First-principles data

crystal & case & theory & remark & result \\
\hline
W adatom on Mo(211) & - & DFT-PBEsol & the same calculation in r2SCAN+rVV10 missed its lab check on metal adatoms; the adatom is metastable, as it's lower once it enters or rearranges the surface & adsorption energy from the free atom (negative if bound) -7.714 eV \\
(21$\bar{3}$0) 180° domain wall in wurtzite CuI & an IDB* with a kink every 2½ cells, whose step moves those kinks & DFT-PBEsol & not checked against measurements; the functionals may have ended in unlike forms of the wall; a lower form on the path isn't counted & wall energy 12 mJ/m² \\
non-crystalline Ga-Zn oxide of metal composition Ga:Zn = 5:1 & Zn atom (bonded to 4 O; 3.65 Å from the defect) at interstitial H (charge +1; as a hydroxyl; nearest metals Ga at 2.5 Å, Ga at 2.6 Å, Ga at 3.1 Å, Ga at 3.4 Å and Ga at 3.5 Å) & HSE06 on r2SCAN geometries & such values missed their lab check; a learned potential made the glass & quadrupole coupling C_Q of ⁶⁷Zn 31.1 MHz \\
hydroxylated bixbyite Y$_{2}$O$_{3}$ (111) surface, bridging OH density 3.1 nm⁻², following replacement of 0.5 OH nm⁻² by Br & reaction OH(surface) + HBr(g) → Br(surface) + H2O(g), 1.94 nm² cell & RPBE//r2SCAN+rVV10 & not checked against measurements & mean reaction energy (from zero up to this coverage) -1.01 eV \\